Calculated properties

TiIrRhIn (space group I-4m2), Sc incorporated on the Ti sublattice (ScTi), 1 of 8 replaced by DFT (r2SCAN) => DOS within ~0.4 eV of EF 0.295 states/eV per atom